{"formula": "Al₀.₈₃Sc₀.₁₇N in the flat-layer P6_3/mmc-type hexagonal structure (planarity imposed), 4.17% of cation sites occupied by Gd", "case": "stress-free, one quasi-random Al38Sc8Gd2N48 cell", "xc": "HSE06 on r2SCAN+rVV10 geometries", "remark": "not checked against measurements; 4f levels left out", "valence band top measured from that of the wurtzite phase, using anion alignment [eV]": 1.30, "ΔEc relative to wurtzite (anion-aligned) [eV]": -0.27}
{"formula": "zincblende GaN with 8.33% of the cations replaced by Zn and 8.33% of the anions by O", "case": "stress-free, one quasi-random Ga44Zn4N44O4 cell", "xc": "HSE06 on r2SCAN+rVV10 geometries", "remark": "not checked against measurements", "valence band top measured from that of the wurtzite phase, using anion alignment [eV]": 0.03, "ΔEc relative to wurtzite (anion-aligned) [eV]": -0.16}
{"formula": "zinc-blende-type Ga₀.₇₅Sc₀.₂₅N alloyed with In at a cation fraction of 8.33%", "case": "stress-free, one quasi-random Ga32Sc12In4N48 cell", "xc": "HSE06 on r2SCAN+rVV10 geometries", "remark": "not checked against measurements", "valence band top measured from that of the wurtzite phase, using anion alignment [eV]": -0.15, "ΔEc relative to wurtzite (anion-aligned) [eV]": -0.18}
{"formula": "GaN in the flat-layer P6_3/mmc-type hexagonal structure (planarity imposed), 41.7% of cation sites occupied by In", "case": "stress-free, one quasi-random Ga28In20N48 cell", "xc": "HSE06 on r2SCAN+rVV10 geometries", "remark": "not checked against measurements", "valence band top measured from that of the wurtzite phase, using anion alignment [eV]": 0.09, "ΔEc relative to wurtzite (anion-aligned) [eV]": 0.00}
{"formula": "zinc blende ZnO with uncompensated vacancies on 4.17% of the O sites", "case": "stress-free, Zn48O46 cell", "xc": "HSE06 on r2SCAN+rVV10 geometries", "remark": "not checked against measurements", "valence band top measured from that of the wurtzite phase, using anion alignment [eV]": 0.24, "ΔEc relative to wurtzite (anion-aligned) [eV]": -0.30}
{"formula": "ZB Al₀.₆₇Sc₀.₃₃N containing germanium dopants on 6.25% of cation sites and compensating cation vacancies at a site fraction of 2.08%", "case": "stress-free, one quasi-random Al28Sc16Ge3N48 cell", "xc": "HSE06 on r2SCAN+rVV10 geometries", "remark": "not checked against measurements", "valence band top measured from that of the wurtzite phase, using anion alignment [eV]": 0.22, "ΔEc relative to wurtzite (anion-aligned) [eV]": -0.62}
{"formula": "zinc-blende-type AlN alloyed with B at a cation fraction of 12.5%", "case": "stress-free, one quasi-random Al42B6N48 cell", "xc": "HSE06 on r2SCAN+rVV10 geometries", "remark": "not checked against measurements", "valence band top measured from that of the wurtzite phase, using anion alignment [eV]": -0.15, "ΔEc relative to wurtzite (anion-aligned) [eV]": -1.48}
{"formula": "ZB Al₀.₆₇Sc₀.₃₃N containing titanium dopants on 6.25% of cation sites and compensating cation vacancies at a site fraction of 2.08%", "case": "stress-free, one quasi-random Al28Sc16Ti3N48 cell", "xc": "HSE06 on r2SCAN+rVV10 geometries", "remark": "not checked against measurements", "valence band top measured from that of the wurtzite phase, using anion alignment [eV]": 0.25, "ΔEc relative to wurtzite (anion-aligned) [eV]": -0.62}